Simulation summary

When an O atom (bonded to 3 Ga; 2.86 Å from the defect) at an O vacancy holding one H (charge -1; as H on metal; the missing O was bonded to 3 Ga; nearest metals Ga at 1.9 Å, Ga at 2.2 Å, Ga at 2.5 Å, Ga at 2.5 Å and Ga at 2.9 Å) in In-Ga-O in the amorphous phase (In:Ga at. ratio 1:2) is calculated with DFT (r2SCAN) (remark: such values missed their lab check; a learned potential made the glass; metals trap two of the electrons, and in HSE06 such forms are almost never as stable as charge +1; includes a lasting rearrangement of the glass), the ¹⁷O quadrupole coupling C_Q (eQV_zz/h) is 6.54 MHz and the asymmetry ηQ of the quadrupole coupling tensor is 0.14.

We ran HSE06 on r2SCAN geometries on an O atom (bonded to 1 In, 1 Ga and 2 Zn; 3.21 Å from the defect) at an O vacancy holding one H (charge -1; as H on metal; the missing O was bonded to 2 In and 2 Zn; nearest metals In at 1.7 Å, In at 2.0 Å, Zn at 2.3 Å, Zn at 2.9 Å and Ga at 3.6 Å) in amorphous In-Ga-Zn oxide (In:Ga:Zn = 5:1:3) (remark: such values missed their lab check; a learned potential made the glass; it may ionize in a larger cell; metals trap two of the electrons, and in HSE06 such forms are almost never as stable as charge +1) and found that its ¹⁷O quadrupole coupling C_Q (eQV_zz/h) is -3.47 MHz.

We ran LAK on r2SCAN geometries on an O atom (bonded to 1 In, 2 Ga and 1 Zn; 3.53 Å from the defect) at an O vacancy (charge +2; the missing O was bonded to 2 Ga and 1 Zn; nearest metals Ga at 1.9 Å, Zn at 2.3 Å, Ga at 2.6 Å, Zn at 3.2 Å and Zn at 3.2 Å) in amorphous 1:2:1 indium-gallium-zinc oxide (remark: such values missed their lab check; a learned potential made the glass) and found that its ¹⁷O quadrupole coupling C_Q (eQV_zz/h) is 3.49 MHz.

When an O atom (bonded to 3 Ga; 2.83 Å from the defect) at an O vacancy holding one H (charge -1; as H on metal; the missing O was bonded to 1 In and 2 Ga; nearest metals Ga at 1.8 Å, Ga at 2.0 Å, In at 2.5 Å, Zn at 3.3 Å and Ga at 3.4 Å) in amorphous 1:4:1 indium-gallium-zinc oxide is calculated with HSE06 on r2SCAN geometries (remark: such values missed their lab check; a learned potential made the glass; it may ionize in a larger cell; metals trap two of the electrons, and in HSE06 such forms are almost never as stable as charge +1), the ¹⁷O quadrupole coupling C_Q (eQV_zz/h) is 5.99 MHz.

When an O atom (bonded to 2 In and 1 Ga at 1.88 to 2.13 Å) in In-Ga-O in the amorphous phase (In:Ga at. ratio 1:1) (defect-free quenched configuration #7) is calculated with HSE06 on r2SCAN geometries (remark: such values missed their lab check; a learned potential made the glass), the ¹⁷O quadrupole coupling C_Q (eQV_zz/h) is 6.74 MHz.

We ran HSE06 on r2SCAN geometries on an O atom (bonded to 4 In at 2.09 to 2.31 Å) in In-Zn-O in the amorphous phase (In:Zn at. ratio 1:1) (defect-free quenched configuration #5) (remark: such values missed their lab check; a learned potential made the glass) and found that its ¹⁷O quadrupole coupling C_Q (eQV_zz/h) is -3.60 MHz.

When an O atom (bonded to 3 In and 1 Zn at 1.97 to 2.25 Å) in amorphous 2:1:3 indium-gallium-zinc oxide (defect-free quenched configuration #4) is calculated with HSE06 on r2SCAN geometries (remark: such values missed their lab check; a learned potential made the glass), the ¹⁷O quadrupole coupling C_Q (eQV_zz/h) is -2.62 MHz.

We ran HSE06 on r2SCAN geometries on an O atom (bonded to 2 In and 1 Zn at 1.95 to 2.08 Å) in amorphous 2:3:1 indium-gallium-zinc oxide (defect-free quenched configuration #7) (remark: such values missed their lab check; a learned potential made the glass) and found that its ¹⁷O quadrupole coupling C_Q (eQV_zz/h) is 5.64 MHz.

When an O atom (bonded to 3 In and 1 Zn at 1.91 to 2.46 Å) in In-Zn-O in the amorphous phase (In:Zn at. ratio 2:1) (defect-free quenched configuration #6) is calculated with DFT (r2SCAN) (remark: such values missed their lab check; a learned potential made the glass), the ¹⁷O quadrupole coupling C_Q (eQV_zz/h) is 3.39 MHz and the asymmetry ηQ of the quadrupole coupling tensor is 0.41.

When an O atom (bonded to 4 In; 2.90 Å from the defect) at interstitial H (charge -1; as a hydroxyl; nearest metals Ga at 2.5 Å, Ga at 2.5 Å, In at 2.6 Å, In at 2.7 Å and In at 2.8 Å) in amorphous 4:1:1 indium-gallium-zinc oxide is calculated with LAK on r2SCAN geometries (remark: such values missed their lab check; a learned potential made the glass; the structure isn't a minimum in HSE06; metals trap two of the electrons, and in HSE06 such forms are almost never as stable as charge +1), the ¹⁷O quadrupole coupling C_Q (eQV_zz/h) is 1.38 MHz.

We ran HSE06 on r2SCAN geometries on an O atom (bonded to 1 In, 1 Ga and 2 Zn; 2.51 Å from the defect) at an O vacancy (charge +2; the missing O was bonded to 1 In, 1 Ga and 2 Zn; nearest metals Zn at 1.9 Å, Zn at 2.2 Å, Ga at 2.4 Å, In at 2.6 Å and Zn at 3.1 Å) in amorphous 5:1:6 indium-gallium-zinc oxide (remark: such values missed their lab check; a learned potential made the glass; the sign means little, as η is near 1) and found that its ¹⁷O quadrupole coupling C_Q (eQV_zz/h) is -3.70 MHz.

When an O atom (bonded to 2 Ga and 1 Zn; 2.38 Å from the defect) at an O vacancy holding two H (charge +2; as one H on metal and a hydroxyl; the missing O was bonded to 3 Ga; nearest metals Ga at 1.8 Å, Ga at 2.0 Å, Ga at 2.2 Å, Ga at 3.1 Å and Zn at 3.6 Å) in Ga-Zn-O in the amorphous phase (Ga:Zn at. ratio 5:1) is calculated with LAK on r2SCAN geometries (remark: such values missed their lab check; a learned potential made the glass), the ¹⁷O quadrupole coupling C_Q (eQV_zz/h) is 5.01 MHz.